Calculated properties

When Al-site Cu (Cu_Al) in corundum (alumina) (charge 0, spin 1, about C3 symmetry, nucleus: Cu with 6 O at 1.93 to 2.00 Å, part of the defect and with the most spin) is calculated with PBEsol on HSE06 geometries (remark: not checked against measurements), the quadrupole coupling eQVzz/h of ⁶³Cu is -0.61 MHz. We ran DD-PBE0 on HSE06 geometries on Cu on a lattice site (Cu_Si) in Si (silicon) (charge -2, spin 1/2, about Cs symmetry, nucleus: Cu with 4 Si at 2.27 to 2.31 Å, part of the defect, 2.31 Å from the atom with the most spin) (remark: not checked against measurements) and found that its quadrupole coupling eQVzz/h of ⁶³Cu is -45.3 MHz. We ran DD-PBE0 on HSE06 geometries on Si-site Cu (Cu_Si) in alpha-quartz silica (charge -2, spin 1/2, about C2 symmetry, nucleus: Cu with 4 O at 1.87 to 1.93 Å, part of the defect and with the most spin) (remark: not checked against measurements) and found that its quadrupole coupling eQVzz/h of ⁶³Cu is 140 MHz. We ran HSE06 on Cu on a lattice site (Cu_C) in cubic diamond (carbon) (charge 0, spin 3/2, about Td symmetry, nucleus: Cu with 4 C at 1.79 Å, part of the defect and with the most spin) (remark: not checked against measurements) and found that its quadrupole coupling eQVzz/h of ⁶³Cu is 0.00 MHz. When a Cu–vacancy defect pair (Cu_Zn–V_O) in ZnO (zinc oxide) (charge +2, spin 1/2, about Cs symmetry, nucleus: Cu with 3 O at 1.85 to 1.89 Å, part of the defect and with the most spin) is calculated with r2SCAN on HSE06 geometries (remark: not checked against measurements), the quadrupole coupling eQVzz/h of ⁶³Cu is 17.0 MHz. We ran PBEsol on HSE06 geometries on Ti-site Cu (Cu_Ti) in anatase titanium dioxide (I4_1/amd) (charge -2, spin 1/2, about C2v symmetry, nucleus: Cu with 6 O at 1.95 to 2.32 Å, part of the defect and with the most spin) (remark: not checked against measurements) and found that its quadrupole coupling eQVzz/h of ⁶³Cu is 93.4 MHz. We ran HSE06 on Si-site Cu (Cu_Si) in sinoite (disilicon dinitride oxide) (charge -1, spin 1, about C1 symmetry, nucleus: Cu with 1 O at 1.82 Å and 3 N at 1.87 to 1.91 Å, part of the defect and with the most spin) (remark: not checked against measurements) and found that its quadrupole coupling eQVzz/h of ⁶³Cu is -50.1 MHz and its field-gradient asymmetry η is 0.62. We ran PBEsol on HSE06 geometries on Cu on Ga's site in beta-Ga2O3 (C2/m) (charge -1, spin 1/2, on the Ga site with 6 O at a mean 2.00 Å, about C1 symmetry, nucleus: Cu with 6 O at 1.95 to 2.25 Å, part of the defect and with the most spin) (remark: not checked against measurements) and found that its quadrupole coupling eQVzz/h of ⁶³Cu is -106 MHz. We ran r2SCAN on HSE06 geometries on Zr-site Cu (Cu_Zr) in m-zirconia (charge +1, spin 1, about C1 symmetry, nucleus: Cu with 4 O at 1.80 to 1.84 Å, part of the defect, 1.84 Å from the atom with the most spin) (remark: not checked against measurements; a lower, rearranged state exists) and found that its quadrupole coupling eQVzz/h of ⁶³Cu is 76.1 MHz. When Cu on Hf's site in monoclinic HfO2 (P21/c) (charge -1, spin 1, about C1 symmetry, nucleus: Cu with 6 O at 1.92 to 2.31 Å, part of the defect and with the most spin) is calculated with r2SCAN on HSE06 geometries (remark: not checked against measurements; the ground state is unsure), the quadrupole coupling eQVzz/h of ⁶³Cu is -5.81 MHz. We ran HSE06 on a Cu interstitial defect (Cu_i) in zinc blende Si0.5Ge0.5 (F-43m) (an ordered alloy, charge 0, spin 1/2, about Td symmetry, nucleus: Cu with 4 Si at 2.45 Å and 6 Ge at 2.80 to 2.81 Å, part of the defect and with the most spin) (remark: not checked against measurements; probably depends on the cell's size) and found that its quadrupole coupling eQVzz/h of ⁶³Cu is 0.00 MHz. When Ga-site Cu (Cu_Ga) in GaN (gallium nitride) (charge -1, spin 1/2, about Cs symmetry, nucleus: Cu with 4 N at 1.96 to 2.05 Å, part of the defect and with the most spin) is calculated with PBEsol on HSE06 geometries (remark: not checked against measurements; not a gapped ground state in this method), the quadrupole coupling eQVzz/h of ⁶³Cu is -82.2 MHz. We ran HSE06 on Ti-site Cu (Cu_Ti) in antiferrodistortive strontium titanate (charge -1, spin 1, about C1 symmetry, nucleus: Cu with 6 O at 1.97 to 2.00 Å, part of the defect and with the most spin) (remark: not checked against measurements; some of the distortion may be the host's own) and found that its quadrupole coupling eQVzz/h of ⁶³Cu is 1.38 MHz and its field-gradient asymmetry η is 0.29. We ran DD-PBE0 on HSE06 geometries on Hf-site Cu (Cu_Hf) in ordered Hf0.5Zr0.5O2 (Pc) (polar orthorhombic phase, Hf and Zr in alternate (001) planes, charge -2, spin 1/2, about C1 symmetry, nucleus: Cu with 5 O at 1.99 to 2.21 Å, part of the defect and with the most spin) (remark: not checked against measurements) and found that its quadrupole coupling eQVzz/h of ⁶³Cu is 121 MHz.